First-principles data

Formula  Symmetry  System  Method  Remark  Equilibrium activation energy of diffusion by Pd vacancies, from its most stable site (Pd-rich) [eV]  Equilibrium activation energy of diffusion by Pd vacancies, from its most stable site (Si-rich) [eV]
palladium silicide  P-62m  Na dissolved, element-rich limits at μ_i = μ_i(pure element) or where a vacancy formation energy reaches zero, other compounds neglected  optB86b-vdW on r2SCAN geometries  the same calculation in r2SCAN missed its lab check  3.78  1.75